Calculated properties

amorphous InGaZnO₄ surface at a coverage of 6.9 OH per nm², C atom (bonded to 2 C and N) of intact adsorbed aniline, surface coverage 0.86 nm⁻² by HSE06 ΔSCF on r2SCAN+rVV10 geometries (remark: its lab check passed, but had no case like this; one small patch, and a learned potential made the glass; the surface is metastable, as it has a lower form) -> C 1s core-level binding energy (CLBE, from the surface's pre-adsorption vacuum level, aligned to one measured peak) 291.18 eV